{"compound": "monoclinic Pb₂Sn₄Se₃Te₃", "space_group": "P2/m", "system": "-1.2% biaxial strain in the (001) plane", "method": "PBEsol", "average volume per atom [Å³ per atom]": 29.0}
{"compound": "orthorhombic Ni₃AgCu₂Sn₂", "space_group": "Pmm2", "system": "+3.6% biaxial strain in the (001) plane, other dimensions held", "method": "PBE", "mean density of states in a window of roughly ±0.2 eV centred on EF [states/eV per atom]": 0.659, "strain energy [meV per atom]": 29.14, "average in-plane stress (σxx + σyy)/2 (tensile > 0) [GPa]": 8.122}
{"compound": "tetragonal La₂NiAl₈", "space_group": "P4/mmm", "method": "PBE", "average volume per atom [Å³ per atom]": 20.0}
{"compound": "hexagonal WMoS₄", "space_group": "P6̄m2", "system": "+2.4% uniaxial strain along [11-20]", "method": "PET-OMAD-S+D3(BJ) (machine-learned potential)", "strain energy [meV per atom]": 6.434, "uniaxial stress (+ tensile, − compressive) [GPa]": 5.282}